{"formula": "Si3Ge (P-4m2) with As on 0.521% of the Si sites (1.9×10²⁰ cm⁻³)", "case": "ordered alloy, periodic array of neutral dopants, site beside 2 Si and 2 Ge, at the undoped r2SCAN lattice, site symmetry mm2, no spin-orbit coupling", "xc": "LAK on r2SCAN geometries", "remark": "the same calculation in HSE06 missed its lab check; another form is close in energy, and other methods may prefer it; the sampled k-points may miss some valleys", "εF − εv [eV]": 1.113, "electron optical effective mass [m_0]": 0.458, "bare plasma energy [eV]": 0.753}
{"formula": "wurtzite CdS (P63mc) with Cl on 2.78% of the S sites (5.5×10²⁰ cm⁻³)", "case": "periodic array of neutral dopants, at the undoped r2SCAN+rVV10 lattice, no spin-orbit coupling", "xc": "HSE06 on r2SCAN geometries", "remark": "this method missed its lab check", "εF − εv [eV]": 3.087, "increase in the optical absorption threshold energy [eV]": 1.024, "electron optical effective mass [m_0]": 0.357, "bare plasma energy [eV]": 1.46}
{"formula": "InAlP₂ in space group P-4m2 doped to 1.4×10²¹ cm⁻³ with Te on the P sublattice (6.25% of sites)", "case": "ordered alloy, neutral dopants in a periodic supercell, undoped r2SCAN lattice parameters, without SOC", "xc": "HSE06 on r2SCAN geometries", "remark": "this method missed its lab check; the sampled k-points may miss some valleys", "εF − εv [eV]": 2.582, "electron optical effective mass [m_0]": 0.408, "bare plasma energy [eV]": 2.14}
{"formula": "Zn₂SnO₄ (P₄₁₂₂), with 6.25% of Zn replaced by Al (1.5 × 10^21 cm^-3)", "case": "ordered neutral dopants, site CN = 6 (O neighbors), undoped-host lattice (r2SCAN), site sym. 2, w/o SOC", "xc": "DFT-r2SCAN", "remark": "the same calculation in HSE06 missed its lab check", "εF − εv [eV]": 3.364, "increase in the optical absorption threshold energy [eV]": 1.352, "electron optical effective mass [m_0]": 0.481, "bare plasma energy [eV]": 2.10}
{"formula": "AlP (space group F-43m) doped with Se to 1.5×10²¹ cm⁻³ (6.25% substitution of P)", "case": "neutral dopants in a periodic supercell, undoped r2SCAN lattice parameters, without SOC", "xc": "TASK on r2SCAN geometries", "remark": "the same calculation in HSE06 missed its lab check", "εF − εv [eV]": 3.008, "electron optical effective mass [m_0]": 0.417, "bare plasma energy [eV]": 2.24}